First-principles data

According to rev-vdW-DF2, In in place of one Si atom 3.1 Å below the Si-terminated C54-TiSi2(111) surface (axes a < b < c) (remark: this method missed its lab check on pure metals; the clean surface is partly reconstructed) has a substitution energy (In taken from gaseous InH3 minus 3/2 H2, Si returned to solid Si) of -0.59 eV and a segregation energy (from the like site 4.4 Å deep, negative if this site is favored) of -0.13 eV.
At the r2SCAN+rVV10 on rescaled rev-vdW-DF2 geometries level, In-doped Mo(100) (one substitutional In in the topmost layer) (remark: the same calculation in rev-vdW-DF2 missed its lab check on pure metals) shows a substitution energy (In taken from gaseous InH3 minus 3/2 H2, Mo returned to solid Mo) of -3.74 eV and a segregation energy (from the like site 4.6 Å deep, negative if this site is favored) of -2.95 eV.
At the rev-vdW-DF2 level, I substituted for one Mo atom 2.3 Å beneath the Mo/Si-terminated tetragonal MoSi2(110) surface (relaxed I position: off-site) (remark: this method missed its lab check on pure metals; a host atom moved far off its site; metastable, as a structure with a displaced host atom lies over 1 eV lower) shows a substitution energy (I taken from gaseous HI minus ½ H2, Mo returned to solid Mo) of 5.38 eV and a segregation energy (from the like site 4.6 Å deep, negative if this site is favored) of -2.20 eV.
According to RPBE on rescaled rev-vdW-DF2 geometries, one O atom filling a monovacancy 4.2 Å beneath the Ru(0001) surface (relaxed O position: off-site) (remark: the same calculation in rev-vdW-DF2 missed its lab check on pure metals) has a substitution energy (O taken from gaseous H2O minus H2, Ru returned to solid Ru) of 4.06 eV.
According to r2SCAN+rVV10 on rescaled rev-vdW-DF2 geometries, substitutional N at a lattice site 2.2 Å below the stepped Rh(211) surface (relaxed N position: off-site) (remark: the same calculation in rev-vdW-DF2 missed its lab check on pure metals; the slab may have a lower magnetic state; metastable, as a structure with a displaced host atom lies lower) has a substitution energy (N taken from gaseous NH3 minus 3/2 H2, Rh returned to solid Rh) of 1.81 eV and a segregation energy (from the like site 4.5 Å deep, negative if this site is favored) of -1.88 eV.
At the BEEF-vdW on rescaled rev-vdW-DF2 geometries level, Zn in place of one Ni atom 5.0 Å below the Ni/Si-terminated NiSi(010) surface (axes b < a < c) (remark: the same calculation in rev-vdW-DF2 missed its lab check on pure metals) shows a substitution energy (Zn taken from solid Zn, Ni returned to ferromagnetic solid Ni) of 2.07 eV.